Calculated properties

According to r2SCANh, SrCa3La2Bi2O12 (space group P1) has a calculated E_g of 3.89 eV. According to HSE06 with spin-orbit coupling where it matters, at 300 K, half-Heusler NiSnTi (space group F4̄3m, no. 216) (carriers: holes) has a hole density-of-states effective mass (HSE06) of 3.86 m₀.